Simulation summary

Formula; Symmetry; System; Theory; Remark; Result
GdMnGe2O7; Cmme; neutral Ar interstitial, 44-atom cell; r2SCAN meta-GGA; -; "net spin moment of the cell 44 μB; largest spin moment on one atom 6.755 μB"
NaInSe2; R-3m; (11-20) facet, 6.0 Å thick; LAK; doubtful: it includes the strain energy of another functional's geometry; surface energy 0.48 J/m2
Ni2ZnAl2; P-3m1; (0001) surface, 4.9 Å film; GGA-PBEsol; -; work function 4.48 eV
Pb3SSe2; P21/m; (100) surface, 14.8 Å film; r2SCAN meta-GGA; -; surface energy 0.39 J/m2